Calculated properties

[DFT-r2SCAN] Nb₃Mo in Fmmm: length of lattice vector a = 6.519 Å, unit-cell edge length b = 6.526 Å, length of lattice vector c = 12.99 Å, ρ_calc = 9.007 g/cm^3, average nearest-neighbor distance ⟨dNN⟩ = 2.810 Å, mean bond length at the Mo site for 8-fold coordination = 2.820 Å
[DFT-PBEsol] Fe₃Al (triiron aluminide) in Fm3̄m: length of lattice vector a = 5.662 Å [experimental value: a = 5.789 Å (DO3, 298 K)]